Compound, System, Functional, Remark, NQCC C_Q for ¹⁷O [MHz]
InGaZnO4 in the amorphous phase, "O atom (bonded to 1 Ga and 3 Zn at 1.87 to 2.15 Å), pristine structure from quench run 2", r²SCAN with semicore states, such values missed their lab check; a learned potential made the glass, 2.58